DFT results

gamma-Cu9In4, P = 2.5 GPa by HSE06 hybrid DFT -> near-Fermi-level density of states (DOS, window half-width ≈ 0.4 eV) 0.134 states/eV per atom
InBi4Se7 in P-3m1, -1% biaxial strain in the (0001) plane by r²SCAN-L (remark: doubtful: the average over energy may be far from the value at the Fermi level itself, and can even change the other way) -> near-Fermi-level density of states (DOS, window half-width ≈ 0.4 eV) 0.234 states/eV per atom
NiAg2Cu3Sn6 in P3m1 by r2SCAN meta-GGA -> near-Fermi-level density of states (DOS, window half-width ≈ 0.4 eV) 0.361 states/eV per atom
ordered In0.875Al0.125Sb in Pmm2 by DFT-LDA (remark: doubtful) -> near-Fermi-level density of states (DOS, window half-width ≈ 0.4 eV) 0.451 states/eV per atom
CoNi4Si10 in C2/m, uniaxial ε_[001] = -3%, ε⊥ = 0 by DFT-LDA -> near-Fermi-level density of states (DOS, window half-width ≈ 0.4 eV) 0.226 states/eV per atom
pyrochlore yttrium ruthenate, -3% (001) biaxial strain, out-of-plane dimension fixed by r2SCAN meta-GGA (remark: doubtful: the average over energy may be far from the value at the Fermi level itself, and can even change the other way) -> near-Fermi-level density of states (DOS, window half-width ≈ 0.4 eV) 0.238 states/eV per atom
Ru2PO5 in I4_1/amd by r2SCAN meta-GGA -> near-Fermi-level density of states (DOS, window half-width ≈ 0.4 eV) 0.174 states/eV per atom
LiFe2B2 in I4/mmm by HSE06 hybrid DFT -> near-Fermi-level density of states (DOS, window half-width ≈ 0.4 eV) 0.290 states/eV per atom, largest local magnetic moment (spin contribution) 2.425 μB
TiNbMoCu in Pmmm, +1.5% biaxial strain in the (001) plane, other dimensions held by r2SCAN meta-GGA -> near-Fermi-level density of states (DOS, window half-width ≈ 0.4 eV) 0.858 states/eV per atom, ΔE vs. the undeformed cell 7.541 meV atom⁻¹, mean in-plane stress σ∥ (positive = tensile) 5.286 GPa
Ta2IrAl3 in P6_3/mmc by HSEsol -> near-Fermi-level density of states (DOS, window half-width ≈ 0.4 eV) 0.391 states/eV per atom
WHfS2Te2 in P-3m1 by mBEEF -> near-Fermi-level density of states (DOS, window half-width ≈ 0.4 eV) 0.450 states/eV per atom
W3ZrS7Te in P3m1, +1.6% (0001) biaxial strain, out-of-plane dimension fixed by r²SCAN+D3(BJ) -> near-Fermi-level density of states (DOS, window half-width ≈ 0.4 eV) 0.168 states/eV per atom, ΔE vs. the undeformed cell 7.726 meV atom⁻¹, mean in-plane stress σ∥ (positive = tensile) 3.857 GPa